tetragonal Cs2K2Mg4Sb3As [I4mm] by MVS → calculated smallest direct gap 2.090 eV
KInI3 [R3] by WC → hole mass (harmonic mean over directions) 0.801 m_e
trigonal BaLuP2O8 [P-3m1], at 2 GPa by r2SCAN → lattice constant a 5.320 Å, lattice constant c 7.454 Å, density 4.564 g/cm³, mean distance to the nearest neighbour 1.690 Å, shortest distance from O to its first shell of neighbours 1.528 Å, longest distance from O to its first shell of neighbours 1.530 Å
Mn3CoSn4 [P4/mmm] by LDA → net moment 1.31 μB/atom
sulvanite-type Cu3TaS4 [P-43m] by MVS → calculated band gap 2.23 eV; vs lab value: band gap = 2.75 eV (sulvanite)
rhombohedral MnGaSbS [R3m] by LDA (remark: not the ground state) → density of states within about 0.2 eV of the Fermi level 0.242 states/eV per atom, mean Fermi velocity 2.098 10⁵ m/s, spin polarisation near the Fermi level -58.42 %, largest spin moment on one atom 4.246 μB
tetragonal Cu6MgGe [P4/mmm] by PET-OMat-S (machine-learned potential) → elastic constant C44 65.46 GPa, Poisson's ratio (Hill average) 0.367, longitudinal speed of sound in a polycrystal 4.548 km/s, transverse speed of sound in a polycrystal 2.087 km/s, elastic Debye temperature 297.9 K
trigonal Hg3Zn3Se4Te2 [P3m1] by r2SCAN → density 6.765 g/cm³, mean distance to the nearest neighbour 2.547 Å, lattice constant a 4.294 Å, lattice constant c 21.05 Å, mean distance from the Hg site to its 4 nearest neighbours 2.692 Å